Simulation summary

| compound | space group | functional | theoretical DD-RSH-CAM minimum direct gap minus fundamental gap [eV] |
|---|---|---|---|
| Ba$_3$Hf$_2$O$_7$ | I4/mmm | DD-RSH-CAM with spin-orbit coupling | 0.11 |
| Tl$_8$S$_3$Cl$_2$ | C2/m | DD-RSH-CAM with spin-orbit coupling | 0.04 |
| ordered In$_{0.5}$Al$_{0.5}$N | Pna2$_1$ | DD-RSH-CAM with spin-orbit coupling | 0.00 |
| YInO$_3$ | R-3 | DD-RSH-CAM with spin-orbit coupling | 0.30 |
| 2H-SiC | P63mc | DD-RSH-CAM | 1.85 |
| chalcopyrite BeSnAs$_2$ | I-42d | DD-RSH-CAM with spin-orbit coupling | 0.18 |
| In$_2$SiTe$_6$ | C2/c | DD-RSH-CAM with spin-orbit coupling | 0.12 |
| AlGeTe | R-3m | DD-RSH-CAM with spin-orbit coupling | 0.00 |
| ilmenite LiNbO$_3$ | - | DD-RSH-CAM with spin-orbit coupling | 0.00 |
| cotunnite-type TiO$_2$ | - | DD-RSH-CAM | 0.08 |
| AuScS2 | R-3m | DD-RSH-CAM with spin-orbit coupling | 0.98 |
| chalcopyrite MgSiP$_2$ | I-42d | DD-RSH-CAM | 0.00 |
| Ge2SeS2 | Cc | DD-RSH-CAM with spin-orbit coupling | 0.31 |
| CuGeAsS | Pmn2$_1$ | DD-RSH-CAM with spin-orbit coupling | 0.24 |
| CuZn$_2$GaS$_4$ | I-42m | DD-RSH-CAM with spin-orbit coupling | 0.00 |
| NaNbS$_2$ | P6$_3$/mmc | DD-RSH-CAM with spin-orbit coupling | 0.59 |